Calculated properties

Compound, Space group, Method, Enthalpy of formation [eV per atom]
tetragonal Ga₆PtNiCo₄, I4/mmm, r2SCAN+rVV10, -0.28